First-principles data

DFT-PBEsol gives the (100) surface of tetragonal SrMgAg5 (I-4m2, no. 119) (3.6 Å film) a surface energy of 1.03 J/m².